crystal, space group, case, functional, remark, result
HgCd2S3, Cc, "(010) surface, ending in HgCdS2 over Cd2S2, from the bulk band edges", r²SCAN+rVV10, -, electron affinity 5.33 eV
In2S2Se, "P-3m1, No. 164", Se vacancy (V_Se), HSE06, "further charges may be stable; By its imaginary polar vibration the perfect crystal would distort at 0 K, and these numbers are for the undistorted form", transition level ε(+2/+1) measured from the VBM 1.05 eV; transition level ε(+2/+1) measured down from the CBM 0.00 eV; transition level ε(+1/0) measured from the VBM 1.05 eV; transition level ε(+1/0) measured down from the CBM 0.00 eV